Computed values

TiMo4 in R-3m, on the lattice of CrMo4 | r²SCAN (remark: without LO-TO splitting) | highest phonon wavenumber at q = 0 (without LO–TO splitting) 305 cm⁻¹
TiNiGe in P4/nmm | PET-OMat-S (machine-learned potential) | lowest optical-branch frequency at the BZ center (negative for an imaginary mode) 114.7 cm⁻¹
Nb₂FeMn in Fm3̄m, #225 | HSE (remark: doubtful) | modulus of rigidity (Hill average) 55.82 GPa | E_Hill 145.2 GPa | c11 193.1 GPa | c12 85.35 GPa | c44 57.16 GPa | Hill-averaged Poisson ratio 0.300
CsCl-type CoSi in Pm-3m, -0.5% uniaxial strain along [001] | MS0 | net spin moment 0.47 Bohr magnetons per atom
Sc₃CoAl₃Ga₂ in P6̄2m, #189 | HSE | heat of formation -0.65 eV per atom
In₂Al₂NP₃ in C2, #5, in the unit cell of Ga₂Al₂NP₃ | DD-RSH-CAM | calculated band gap 1.37 eV
RaPdCl6 in R-3m | r²SCAN (remark: doubtful) | m_e* 0.58 m_e
Sc₂GeSb₂Te₇ in P3̄m1, #164, biaxially strained by -1% in the (0001) plane | HSE | calculated band gap 0.45 eV
Sn₂Ge₄SiC in Fmm2, #42, uniaxial ε_[001] = +2.4%, ε_⊥ = 0 | SevenNet-0 (machine-learned potential) (remark: doubtful: it relaxed to a cell whose proportions differ from the given one's by over 8%) | lowest optical-branch frequency at the BZ center (negative for an imaginary mode) 58.67 cm⁻¹
GeSi4 in I-4m2, at 1 GPa | r²SCAN (remark: without LO-TO splitting) | highest phonon wavenumber at q = 0 (without LO–TO splitting) 508 cm⁻¹
Ti₃MoC₂N₂ in P4mm, #99 | GGA-PBEsol | near-Fermi-level density of states (DOS, window half-width ≈ 0.2 eV) 0.416 states/eV per atom | modulus of rigidity (Hill average) 200.3 GPa | E_Hill 493.2 GPa | c11 562.4 GPa | c12 227.8 GPa | c13 132.6 GPa
Hf3ZrSn2 in P-4m2 | r²SCAN | mean atomic volume 22.5 Å³ per atom
MoV2S6 in R-3 | r2SCAN-L (remark: doubtful: it includes the strain energy of another functional's geometry) | heat of formation -0.90 eV per atom
CaBiSe3 in C2/m | r²SCAN | heat of formation -0.97 eV per atom
Nb3CN2 in P-62m | GGA-PBEsol | electron-phonon resistivity at 300 K 22.6 μΩ cm
BaPtAuIn in R3m, #160 | GGA-PBEsol | bulk modulus 60 GPa